formula	symmetry	method	remark	ΔH$_{mix}$ relative to AlGaAs$_{2}$ (P3m1) and ScGaAs$_{2}$ (P3m1) [meV atom⁻¹]
Sc$_{2}$AlGa$_{3}$As$_{6}$	P31m	r2SCANh	doubtful: it includes the strain energy of another functional's geometry	12.65